First-principles data

At the PBEsol+D3(BJ) level, C16H12O2Se9 [P-1] (on the lattice of C16H12O2S9) shows a hole effective mass (harmonic mean over directions) of 1.665 m0.

According to PBEsol, Pt2NiAl3 [P-4m2] (at 4 GPa) has a calculated band gap E_g of 0.00 eV.